First-principles data

Compound  Case  Method  Remark  Reaction barrier referenced to the separately adsorbed reactants [eV]
reaction Ru(acac)* + H* → Ru* + Hacac* on Ru(10-15)  Hacac: acetylacetone (enol), acac: acetylacetonate  r2SCAN+rVV10//rev-vdW-DF2  the same calculation in rev-vdW-DF2 missed its lab check; the saddle is only one stage's, and another may be higher; DFT didn't follow the whole path  1.97
step in which adsorbed Mo(CH₃)F₅ and adsorbed H react to give adsorbed MoF₅ and adsorbed CH₄ on Mo(111)  -  RPBE//rev-vdW-DF2  a much lower path may exist; further bonds break past the saddle  1.09
reaction Al(C2H5)3Cl* + Ti(N(CH3)2)2Cl* → Ti(N(CH3)2)2(C2H5)Cl* + Al(C2H5)2Cl* on Al-terminated Al3Ti(110)  -  rev-vdW-DF2  this method missed its lab check; only an estimate, as no saddle converged  1.07
reaction Rh(MeCp)(chd)* + O* → Rh(chd)* + cyclo[C(CH3)(O)CHCHCHCH]* on Rh(111)  chd: 1,3-cyclohexadiene  RPBE//rev-vdW-DF2  the path may rise further; only an estimate, as no saddle converged  0.47
the reaction cyclo[C(CHCH3)CHCHCHCH]* + O* → cyclo[C(CHCH2)CHCHCHCH]* + OH* on Ni(111)  -  RPBE//rev-vdW-DF2  -  1.43
elementary step *N(CH₃)₂ + *HCOOH → *HN(CH₃)₂ + *HCOO on the W(110) surface  -  RPBE//rev-vdW-DF2  -  0.51
Cu(111) surface reaction between an adsorbed hfac ligand and N₂H₄* that produces H(hfac)* and NH₂NH*  Hhfac: hexafluoroacetylacetone (enol), hfac: hexafluoroacetylacetonate  RPBE//rev-vdW-DF2  a lower minimum lies just before the saddle  0.38
reaction Ir(chd)* + O* → Ir* + cyclo[CH(O)CHCH2CH2CHCH]* on Ir(211)  chd: 1,3-cyclohexadiene  rev-vdW-DF2  this method missed its lab check; the barrier may be far too high, as the path may not begin at the reactant's lowest pose  3.64
elementary step NH₃(ads) + Br(ads) → NH₂(ads) + HBr(ads) on the Al-terminated (110) surface of Al₃Ta  -  r2SCAN+rVV10//rev-vdW-DF2  the same calculation in rev-vdW-DF2 missed its lab check; a lower minimum lies just before the saddle  1.51